Crystal	Space group	Functional	Result
LaAg4Al3	R-3m	PET-OMat-S (machine-learned potential)	heat of formation -0.21 eV per atom
NbWSe5	P21/m	HSE06 hybrid DFT	electronic density of states near the Fermi level (within about 0.4 eV) 0.121 states/eV per atom